First-principles data

Formula  Case  Method  Remark  VBM of the upper half of the slab vs. vacuum [eV]  LUMO level of the upper half of the slab relative to vacuum [eV]
a rearranged form of amorphous HfO2 with F, after adsorbing 6.7 HF per nm²  1.20 nm² cell  HSE06//r²SCAN+rVV10  a rebuilt layer, which a real surface needn't reach; one patch of a glass that a learned potential made  -8.10  -2.26